Simulation summary

[HSE06+D3] rhombohedral SmGaTe2 (R-3m): volume = 29.9 Å³ per atom
[DFT (r2SCAN)] MgZnSeS (P3m1): volume = 22.8 Å³ per atom